Calculated properties

| Crystal | Symmetry | Case | Method | Plasma energy (minimum over polarisation directions) [eV] | R at 633 nm [%] | Localised surface plasmon Q factor (−ε1/ε2) for 633 nm light | L* | a* value | b* component in CIE L*a*b* color space |
|---|---|---|---|---|---|---|---|---|---|
| Nb2InC MAX phase | P63/mmc | wavelength: 633, thickness: 10 | r2SCAN | 3.18 | 46 | 0.00 | 74 | 2 | -5 |
| tetragonal MgOsSi | No. 129 | wavelength: 633, thickness: 10 | r2SCAN | 1.35 | 57 | 0.19 | 76 | 4 | 11 |
| NbPb7S2 | P-6m2 | wavelength: 633, thickness: 10 | r2SCAN+rVV10 | 3.46 | 67 | 0.59 | 84 | 1 | -1 |
| NiAs-type CuSn | - | wavelength: 633, thickness: 10 | r2SCAN+rVV10 | 7.68 | 78 | 0.84 | 92 | -2 | 1 |